First-principles data

Ta2WS6 (space group C2/m)
functional: r2SCAN+rVV10
monolayer work function: 5.58 eV
layer thickness d (between outermost atomic centres): 3.23 Å
basal spacing of the crystal: 6.08 Å
closest atomic contact between neighboring layers: 3.50 Å

ZnPt3O8 (space group R-3m)
functional: r2SCAN+rVV10
monolayer work function: 7.37 eV
single-layer total magnetization: 2 μB per formula unit
layer thickness d (between outermost atomic centres): 1.94 Å
relaxation strain of the exfoliated layer: -0.4 %
basal spacing of the crystal: 4.16 Å
closest atomic contact between neighboring layers: 2.89 Å

chromium ditelluride (space group Cmce)
functional: r2SCAN+rVV10
monolayer work function: 5.52 eV
single-layer total magnetization: 2.5 μB per formula unit
layer thickness d (between outermost atomic centres): 3.36 Å
basal spacing of the crystal: 6.31 Å
closest atomic contact between neighboring layers: 3.73 Å

NpSe3 (space group P21/m)
functional: r2SCAN+rVV10
monolayer work function: 5.39 eV
single-layer total magnetization: 3 μB per formula unit
layer thickness d (between outermost atomic centres): 6.27 Å
basal spacing of the crystal: 9.36 Å
closest atomic contact between neighboring layers: 3.90 Å